Calculated properties

Task: estimate the HISS result for a (0001)-oriented film of Zn6AgAu8 (about 11 Å thick (on the ordered crystal's own axes), with Pd for the outermost Au) (remark: doubtful).
Answer: density of states within about 0.2 eV of the Fermi energy 0.298 states/eV per atom